Simulation summary

* HfZrSnS2Se4 (space group Cm, No. 8): r²SCAN+D3(BJ) crystallographic density Dx 5.772 g/cc, average nearest-neighbor distance 2.624 Å, lattice parameter a 37.10 Å, lattice parameter b 3.741 Å, cell parameter along the c axis 6.470 Å, β (conventional cell) 100.0 °
* Cu4MnTe3Se (space group Cm, No. 8): DFT (r2SCAN) crystallographic density Dx 6.364 g/cc, average nearest-neighbor distance 2.477 Å, lattice parameter a 8.180 Å, lattice parameter b 8.298 Å, cell parameter along the c axis 7.142 Å, β (conventional cell) 123.9 °
* TaAs (space group Cmcm, No. 63): DFT (r2SCAN) crystallographic density Dx 12.51 g/cc, average nearest-neighbor distance 2.607 Å, lattice parameter a 3.478 Å, lattice parameter b 9.304 Å, cell parameter along the c axis 12.60 Å, average distance d_avg from Ta to the 5 nearest atoms 2.667 Å
* Al6P5As (space group C2): hybrid DFT (HSE06) crystallographic density Dx 2.593 g/cc, average nearest-neighbor distance 2.377 Å, lattice parameter a 12.32 Å, lattice parameter b 5.509 Å, cell parameter along the c axis 7.791 Å, β (conventional cell) 108.4 °
* CuAgAl12 (space group C2/m): DFT-PBEsol crystallographic density Dx 3.719 g/cc, average nearest-neighbor distance 2.751 Å, lattice parameter a 31.60 Å, lattice parameter b 2.834 Å, cell parameter along the c axis 4.945 Å, β (conventional cell) 93.07 °
* SnPb3Se2Te2 (space group Fmm2, No. 42): DFT (r2SCAN) crystallographic density Dx 7.366 g/cc, average nearest-neighbor distance 3.007 Å, lattice parameter a 8.944 Å, lattice parameter b 12.65 Å, cell parameter along the c axis 9.196 Å, average distance d_avg from Pb to the 6 nearest atoms 3.202 Å
* PbGeSi3 (space group Imm2, No. 44): DFT (r2SCAN) crystallographic density Dx 5.048 g/cc, average nearest-neighbor distance 2.437 Å, lattice parameter a 4.062 Å, lattice parameter b 20.32 Å, cell parameter along the c axis 5.804 Å, average distance d_avg from Pb to the 4 nearest atoms 2.634 Å
* HfSc3Ge4Sb4 (space group I4mm): DFT (r2SCAN) crystallographic density Dx 7.094 g/cc, average nearest-neighbor distance 2.833 Å, lattice parameter a 5.375 Å, cell parameter along the c axis 17.68 Å, average distance d_avg from Hf to the 9 nearest atoms 2.951 Å, average distance d_avg from Sc to the 9 nearest atoms 2.972 Å
* Mn2RhAuSb2 (space group P-4m2, No. 115): DFT-PBEsol crystallographic density Dx 9.267 g/cc, average nearest-neighbor distance 2.631 Å, average distance d_avg from Rh to the 8 nearest atoms 2.619 Å, average distance d_avg from Au to the 8 nearest atoms 2.723 Å
* Cs2K2CdAs2 (space group R-3m, No. 166): hybrid DFT (HSE06) crystallographic density Dx 3.261 g/cc, average nearest-neighbor distance 3.136 Å, lattice parameter a 5.962 Å, cell parameter along the c axis 30.09 Å, ⟨dNN⟩ for As 2.491 Å
* Sn3Sb6Te11Se (space group Cm, No. 8): r²SCAN+rVV10 crystallographic density Dx 6.291 g/cc, average nearest-neighbor distance 3.020 Å, lattice parameter a 7.492 Å, lattice parameter b 12.96 Å, cell parameter along the c axis 14.20 Å, β (conventional cell) 100.2 °
* PdCuAg5Au (space group Fmm2): DFT (r2SCAN) crystallographic density Dx 11.53 g/cc, average nearest-neighbor distance 2.794 Å, average distance d_avg from Au to the 12 nearest atoms 2.894 Å, average distance d_avg from Ag to the 12 nearest atoms 2.857 Å
* InGa5N3PAs2 (space group Cm, No. 8): DFT (r2SCAN) crystallographic density Dx 5.539 g/cc, average nearest-neighbor distance 2.121 Å, lattice parameter a 6.255 Å, lattice parameter b 10.84 Å, cell parameter along the c axis 6.070 Å, β (conventional cell) 90.18 °
* La4Fe4Si3Ge5 (space group Cm): DFT (r2SCAN) crystallographic density Dx 6.814 g/cc, average nearest-neighbor distance 2.500 Å, lattice parameter a 8.847 Å, lattice parameter b 8.414 Å, cell parameter along the c axis 8.372 Å, β (conventional cell) 106.4 °
* Sc4NiPt3Pd4Zn2Cd2 (space group Fmm2, No. 42): DFT (r2SCAN) crystallographic density Dx 10.30 g/cc, average nearest-neighbor distance 2.737 Å, lattice parameter a 8.362 Å, lattice parameter b 8.414 Å, cell parameter along the c axis 14.71 Å, average distance d_avg from Pt to the 12 nearest atoms 2.856 Å
* Co4Ga (space group I4/m, No. 87): DFT-PBEsol crystallographic density Dx 9.374 g/cc, average nearest-neighbor distance 2.432 Å, lattice parameter a 5.545 Å, cell parameter along the c axis 3.519 Å, average distance d_avg from Co to the 12 nearest atoms 2.480 Å